DFT results

| formula | symmetry | system | functional | remark | result | measured |
|---|---|---|---|---|---|---|
| GdEuO2 | R3m | - | GGA-PBE | doubtful | density of states within about 0.2 eV of the Fermi energy 0.711 states/eV per atom; spin polarization near the Fermi level 10.04 % | - |
| PtTe (platinum telluride) | R-3m, rhombohedral | (11-20) face, slab thickness = 6.0 Å | LDA | - | density of states within about 0.2 eV of the Fermi energy 0.694 states/eV per atom | - |
| InCu7O4 (indium copper oxide) | C2/m, monoclinic | neutral Cu interstitial, simulation box of 24 atoms | GGA-PBE | - | displacement d_max of the most displaced host atom 1.262 Å | - |
| Ir4Pt | I4/m | (110) surface, 12.9 Å film | LDA | - | density of states within about 0.2 eV of the Fermi energy 1.143 states/eV per atom | - |
| ditantalum silicide (Ta2Si) | I4/mcm, tetragonal | (101) face, slab thickness = 7.9 Å | GGA-PBEsol | - | density of states within about 0.2 eV of the Fermi energy 0.804 states/eV per atom | - |
| monoclinic GaTe | C2/m | - | HSE06@PBE | - | computed min. direct gap 1.596 eV | band gap = 1.8 eV (layered, 0 K) |
| ZnSnO3 | C2/m | (001) surface, 17.6 Å film | GGA-PBEsol | - | electron affinity χ 6.4 eV | - |
| ordered In0.5Ga0.5Sb | P3m1, trigonal | (11-20) face, slab thickness = 4.4 Å | PET-MAD-S 1.6 (machine-learned potential) | - | surface energy 0.4 J/m² | - |
| Hf2SnS6 (hafnium tin sulfide) | C2/m, monoclinic | 2D sheet, 2 layers thick | rev-vdW-DF2 | - | electron affinity χ 5.8 eV | - |
| VBr3 | R-3 | - | rev-vdW-DF2 | - | V/N 26 Å3/atom | - |
| AuCu3-type LaBi3 | - | (111) face, slab thickness = 11.6 Å | r²SCAN | - | workfunction 3.9 eV | - |
| Cd2Zn2S3Se | P3m1, trigonal | Li at the Zn position (site 1 of 2), 1 out of 8 | PET-OMAD-S (machine-learned potential) | - | energy of substitution -0.3 eV | - |